compound & space group & case & theory & shortest In–In distance [Å] \\
\hline
Zn7InS8 & Cm & close pair & GGA-PBEsol & 3.956 \\
In2Si25C27 & Imm2 & middle pair & GGA-PBEsol & 4.411 \\